| formula | space group | theory | result |
|---|---|---|---|
| monoclinic In$_{3}$GdO$_{6}$ | No. 14 | PET-OMat, harmonic, on a structure that the potential relaxed and DFT didn't | wavenumber of the lowest-lying q = 0 optical phonon computed with an ML potential (negative for an unstable mode) 55 cm-1; highest zone-centre mode wavenumber from an ML force field neglecting LO/TO splitting 610 cm-1; phonon ω$_{min}$ over cell-doubling q (ML potential, < 0 if imaginary) 37 cm-1; wavenumber of the largest imaginary mode from a machine-learned force field (written as negative, 0 if absent) 0 cm-1; highest phonon wavenumber calculated with a machine-learning force field 611 cm-1; average vibrational frequency calculated with a machine-learned force field 291 cm-1 |
| monoclinic TlCaCd$_{4}$O$_{7}$H$_{6}$F$_{5}$ | No. 6 | r2SCAN+rVV10 | calculated band gap 1.6 eV |